Simulation summary

According to HSE06 with spin-orbit coupling where it matters, over all directions, Ga2Si2O7 (P21/c) (carriers: electrons) has a mean electron mass of 0.41 m_e.
At the r2SCAN level, GaSe (gallium monoselenide) (P-6m2) shows a mean electron mass of 0.15 m_e. When GaSe (phase not stated) is measured, the electron mass is 1.6 m_e (along c).